HISS run on Ge vacancy near the SiO₂/Si₀.₇₅Ge₀.₂₅(110) interface (Si₀.₇₅Ge₀.₂₅ strained to Si), 2.6 Å into the Si₀.₇₅Ge₀.₂₅ from interface 2, site bonded to 4 Si (remark: one site in one model; one charge is only metastable; the same calculation in HSE06 missed its lab check) finished: thermodynamic charge-state transition energy (-1/-2) from the valence band top of Si₀.₇₅Ge₀.₂₅ = 1.24 eV